DFT results

We ran PBE on fluorite-type LuH<sub>2</sub> and found that its DOS near E<sub>F</sub> (about ±0.2 eV) is 0.193 states/eV per atom and its avg. Fermi velocity v<sub>F</sub> is 7.218 10⁵ m/s. We ran PBEsol on BiGaN<sub>2</sub> in P-4m2 (remark: doubtful: the cell is unstable against strain in DFT) and found that its elastic modulus C<sub>11</sub> is 177.3 GPa, its elastic modulus C<sub>12</sub> is 73.49 GPa, its elastic modulus C<sub>13</sub> is 108.4 GPa, its elastic modulus C<sub>33</sub> is 179.2 GPa and its elastic modulus C<sub>44</sub> is -102.3 GPa.